DFT results

1. oxygen interstitial close to the amorphous HfO2/amorphous In2O3 interface, a-In2O3 side, 2.3 Å from interface 2, nearest neighbors 1 In and 1 O (q = +2), 3 In (q = -2): HSE06 (remark: one site in one model; the glass itself may hold the carrier; not converged with the cell's size; this method missed its lab check; includes rebonding) energy of the vertical +2 → +1 charge transition level measured from the valence band edge of amorphous In2O3 2.60 eV, E_rel (q: +2 → +1, after the vertical transition) 1.54 eV, ΔQ (+2/+1) 6.1 amu^½ Å